{"compound": "intermetallic Ca3MgPd3", "space_group": "Cmcm", "method": "r2SCAN", "C11 [GPa]": 87.7, "C12 [GPa]": 43.5, "C13 [GPa]": 43.9, "C22 [GPa]": 77.0, "C23 [GPa]": 42.3, "C33 [GPa]": 84.1}